Computed values

Crystal, Space group, System, Theory, Work function φ [eV]
Zr3RhCo2Ga3 (10-10), P-62m, film 18.0 angstroms in thickness, DFT-HSE06, 4.02